1. RbCrI3 in C2/c: r2SCAN+rVV10 (remark: or more) electron mass in the heaviest direction 50 mₑ